cubic uranium dodecaboride (No. 225) | r2SCAN | net magnetization 0.00 μB per atom
ErFe2Si2 (I4/mmm) | r2SCAN (remark: 4f moments left out) | net magnetization 1.00 μB per atom
cubic Bi4Ni3Nd3 (No. 220) | r2SCAN (remark: 4f moments left out) | net magnetization 0.00 μB per atom
rhombohedral magnesium indium selenide (No. 166) | rev-vdW-DF2 | net magnetization 0.00 μB per atom
tetragonal Al2BaTe4 (No. 125) | r2SCAN | net magnetization 0.00 μB per atom
monoclinic AuAg2Br6 (No. 14) | r2SCAN+rVV10 | net magnetization 0.00 μB per atom
hexagonal Y4PbN3 (No. 194) | r2SCAN | net magnetization 0.00 μB per atom
Ca3ZnO (Imma) | r2SCAN+rVV10 | net magnetization 0.00 μB per atom
wurtz-stannite CdLi2GeS4 | r2SCAN | net magnetization 0.00 μB per atom
tetragonal Ru2CaB2C (No. 139) | r2SCAN | net magnetization 0.37 μB per atom
monoclinic Nb4Bi5NaO18 (No. 8) | r2SCAN | net magnetization 0.00 μB per atom
CuAl3P2Se2 (P-4m2) | HSE06 | net magnetization 0.00 μB per atom
Ag2GeSeS2 (Cmc21) | r2SCANh | net magnetization 0.00 μB per atom
V (Im-3m) | r2SCAN+rVV10 | net magnetization 0.00 μB per atom
rhombohedral AlZn2Ag (No. 166) | r2SCAN | net magnetization 0.00 μB per atom
Pt3Sb2 (Ibam) | r2SCAN+rVV10 | net magnetization 0.00 μB per atom